Computed values

* FeCo2Pt3Ni2 [P4mm]: EAM (force field) (remark: doubtful: it relaxed to a cell whose proportions differ from the given one's by over 8%) lowest zone-centre optic mode frequency (negative when imaginary) 64.33 1/cm
* GaSeF [Pnnm], two-dimensional (2D) nanosheet, 2-layer-thick film: HSE06+D3 calculated bandgap 4.0 eV
* RhCo4 [P-6m2]: LDA (remark: doubtful: it includes the strain energy of another functional's geometry) E_f 0.1 eV/atom
* Mg2Sc3Hf [P4/mmm]: HSE06 electronic density of states near the Fermi level (within about 0.4 eV) 0.688 states/eV per atom
* BaScCuSe3 [P21/m]: HSE06 E_f -1.7 eV/atom
* Ti2CSi [P63/mmc], Bi substituting for Si, 1 in 8: MACE-MPA-0 (machine-learned potential) substitution energy E_sub 1.5 eV
* Zr2TiMoSe8 [C2/m]: r²SCAN+rVV10 unit-cell parameter a 12.28 Å, b 7.219 Å, lattice constant c 8.762 Å, ρ 5.739 g/cc, ⟨d_NN⟩ 2.589 Å, angle between the a and c axes of the conventional cell 134.5 deg
* Ir6Al2B [Fm-3m]: HSE06 calculated bandgap 0.0 eV
* Rb4IrO4 [I4/m], neutral oxygen self-interstitial (O_i), periodic cell with 36 atoms: r²SCAN+rVV10 (remark: not the ground state) total magnetization of the cell 12 μB, maximum spin magnetic moment on a single atom 1.375 μB
* LaScPd2 [P4/mmm]: MACE-MPA-0 (machine-learned potential) elastic stiffness c44 22.07 GPa, ν_H 0.344, longitudinal wave speed c_L in a polycrystal 3.672 km s⁻¹, transverse elastic wave velocity in the polycrystal 1.792 km s⁻¹, Debye temperature Θ_D from the average sound velocity 216.6 K
* Fe5Co4Pd [P4/m], (101) face, slab thickness = 10.4 Å: r²SCAN calculated bandgap 0.0 eV
* NbSi [P213], (001) face, slab thickness = 5.0 Å: WC (remark: doubtful: it includes the strain energy of another functional's geometry) γ_surf 2.1 J/m2